Within PW91, LiMnPO4 (I-4) is found to have a formation energy of -2.2 eV per atom.

trigonal In3NP2 (P3m1) was studied in GGA-PBE, where its density equals 5.095 g/cm³, its mean distance to the nearest neighbour equals 2.384 Å, its lattice constant a equals 4.004 Å, its lattice constant c equals 9.869 Å and its mean distance from the In site to its first shell of neighbours equals 2.444 Å.